Computed values

HISS + transition-state theory with r2SCAN prefactors run on hydrogen interstitial (H_i) in low-density amorphous InGaZnO4, density 4.75 g/cc, number of atoms: 168, sample index: 5 (remark: a learned potential made the glass; the activation energy is too high, to judge by measurements) finished: log10 of the defect's diffusivity in cm²/s (charge +1, at 100 °C) = -22.3, log10 of the defect's diffusivity in cm²/s (charge +1, at 200 °C) = -17.8, log10 of the defect's diffusivity in cm²/s (charge +1, at 300 °C) = -14.8, log10 of the defect's diffusivity in cm²/s (charge +1, at 400 °C) = -12.8